Calculated properties

Calculations on Re on Al's site in InAlP2 (P-4m2) with HSE06 yield a closest rhenium–phosphorus distance, charge state -1 of 2.31 Å and a displacement of Re from the lattice site in charge state -1 of 0.13 Å.